DFT results

When Ir₂CuAl (space group P4mm) is calculated with LDA (VWN), the density of states within about 0.2 eV of the Fermi level is 0.756 states/eV per atom and the mean Fermi velocity is 3.591 10⁵ m/s.